Computed values

Task: estimate the HSE06 hybrid DFT result for NiCs2F4 [I4/mmm, tetragonal].
Answer: magnetic moment 0.00 μB per atom

Q: What does rVV10 give for C10H8N2S2 [P2_1/c, monoclinic] (1 GPa)?
A: The harmonic mean of the directional hole effective masses is 1.153 m0.

Q: What does vdW-DF3-opt1 give for Cs3PO2S2 [Imm2, orthorhombic]?
A: The harmonic mean of the directional hole effective masses is 1.479 m0.

Q: What does B1WC give for ScYNa2Te4 [P2/m, monoclinic]?
A: The atomic volume is 29.4 Å³/atom.

Q: What does DFT (PBEsol) give for MgSn2As2 [Cmc21] (+2% uniaxial strain along [100], other dimensions held) (remark: doubtful)?
A: The strain energy Es is 2.448 meV per atom.

Task: estimate the PET-OMat-S (machine-learned potential) result for Al3Ga2InN6 [P3m1, trigonal].
Answer: formation energy from the elements -0.84 eV/atom

Q: What does DFT (PBEsol) give for LaOsAl4 [Pmma] (+2.4% biaxial strain in the (010) plane) (remark: doubtful)?
A: The strain energy Es is 10.06 meV per atom.

Task: estimate the r2SCAN meta-GGA result for FeSbSe [P21/c] (-1.2% biaxial strain in the (001) plane) (remark: doubtful).
Answer: conduction-band effective mass 4.22 m0

Q: What does DFT (PBEsol) give for Ta8Nb3 [C2/m] (at 4.5 GPa)?
A: The D(E) averaged from about 0.4 eV below to about 0.4 eV above EF is 1.305 states/eV per atom.

Q: What does r2SCAN meta-GGA give for Pd3CuSr2P4 [P-4m2, tetragonal] ((001) in-plane biaxial strain of -3%)?
A: The out-of-plane strain normal to (001) is 3.471 %.

Q: What does r2SCAN meta-GGA give for ZnMg3CsNAs2 [Pmm2, orthorhombic]?
A: The atomic volume is 22.3 Å³/atom.

Task: estimate the r2SCAN meta-GGA result for Al4Au3Ru [P4/mmm, tetragonal].
Answer: D(E) averaged from about 0.2 eV below to about 0.2 eV above EF 0.385 states/eV per atom

Q: What does HSE06 hybrid DFT give for ZnTiLa2As2O2 [P-4m2, tetragonal] (uniaxially strained by +1.5% along [100])?
A: The D(E) averaged from about 0.2 eV below to about 0.2 eV above EF is 0.351 states/eV per atom, the strain energy Es is 1.650 meV per atom and the uniaxial stress (tension positive) is 1.914 GPa.

Q: What does SevenNet-l3i5+D3(BJ) (machine-learned potential) give for Ga2Mg2S2Se3 [P-3m1, trigonal]?
A: The lowest optical-branch frequency at the BZ center (negative for an imaginary mode) is 33.28 cm-1.

Q: What does SCAN give for Tl3ZnNi4La2 [P-4m2, tetragonal]?
A: The D(E) averaged from about 0.2 eV below to about 0.2 eV above EF is 0.820 states/eV per atom.

Q: What does r2SCAN meta-GGA give for AuScBa2O6 [Fm-3m, cubic]?
A: The atomic volume is 13.8 Å³/atom.

Q: What does r2SCAN+D3(BJ) give for GaZnAg6 [P-6m2, hexagonal] (3 GPa) (remark: doubtful: the k-mesh, or the interpolation on it, may be too coarse)?
A: The D(E) averaged from about 0.2 eV below to about 0.2 eV above EF is 0.276 states/eV per atom.

Q: What does r2SCAN meta-GGA give for ZrPbIn2O6 [R3, rhombohedral] (constrained to the Sc2PbZrO6 lattice)?
A: The median photon energy of the optical transitions is 7.421 eV.

Q: What does DFT-LDA give for Fe2LaGe [P6_3/mmc, hexagonal]?
A: The formation energy from the elements is -0.31 eV/atom.

Q: What does r2SCAN meta-GGA give for PbV3C [Cmcm, orthorhombic]?
A: The formation energy from the elements is -0.20 eV/atom.

Task: estimate the HSE06 hybrid DFT result for CsGeBiI6 [P312].
Answer: calculated band gap 3.11 eV

Q: What does DFT (PBEsol) give for Al4W [I4/m, tetragonal] (remark: doubtful: the cell is unstable against strain in DFT)?
A: The elastic modulus C11 is 138.7 GPa, the elastic modulus C12 is 173.7 GPa, the elastic modulus C13 is 94.32 GPa, the elastic modulus C33 is 213.5 GPa and the elastic modulus C44 is 54.75 GPa.

Task: estimate the r2SCAN meta-GGA result for Bi4Sc5Se [I4/mmm, tetragonal].
Answer: D(E) averaged from about 0.2 eV below to about 0.2 eV above EF 0.285 states/eV per atom

Q: What does PET-MAD-S 1.6+D3(BJ) (machine-learned potential) give for α-N [Pa-3] (started as P213)?
A: The ΔE (vs. R-3c phase) is 0.70 meV per atom.

Task: estimate the PET-OMat-S (machine-learned potential) result for Cu6Sn [R-3m].
Answer: lowest optical-branch frequency at the BZ center (negative for an imaginary mode) 78.07 cm-1

Task: estimate the DFT (PBEsol) result for inverse Heusler CoFe2Ge ([001] axis strained by +2%, remaining dimensions unchanged).
Answer: D(E) averaged from about 0.2 eV below to about 0.2 eV above EF 0.562 states/eV per atom, average electron speed at the Fermi level 3.421 10⁵ m/s, maximum local spin moment 2.691 μ_B, strain energy Es 3.870 meV per atom and uniaxial stress (tension positive) 5.115 GPa

Q: What does MACE-MPA-0 (machine-learned potential) give for PbCaTeO6 [P312, trigonal] (remark: without LO-TO splitting)?
A: The highest Γ-point phonon frequency is 629 cm-1.

Task: estimate the r2SCAN meta-GGA result for CuPt2AgAl4 [Cmmm] (on the lattice of CuPt2NiAl4).
Answer: mean NN distance 2.557 Å and mean Ag-site bond distance (CN = 8) 2.643 Å

Q: What does WC give for TiCo [Pm-3m] (remark: doubtful: the cell isn't fully relaxed)?
A: The D(E) averaged from about 0.2 eV below to about 0.2 eV above EF is 1.378 states/eV per atom, the average electron speed at the Fermi level is 3.219 10⁵ m/s and the maximum local spin moment is 0.000 μ_B.

Q: What does HSE06+D3 give for C10H10O4S2 [P-1, triclinic]?
A: The calculated minimum vertical band gap is 4.089 eV and the harmonic mean of the directional hole effective masses is 1.673 m0.

Q: What does DFT (PBEsol) give for MgSr3Ba4Ge4 [Pm, monoclinic] ((001) in-plane biaxial strain of +0.75%) (remark: doubtful: the gap is so narrow that the bands may be crossed or inverted)?
A: The calculated band gap is 0.07 eV.

Q: What does MACE-MPA-0 (machine-learned potential) give for chalcopyrite SnCdAs2 (uniaxially strained by -1% along [100])?
A: The atomic volume is 29.3 Å³/atom.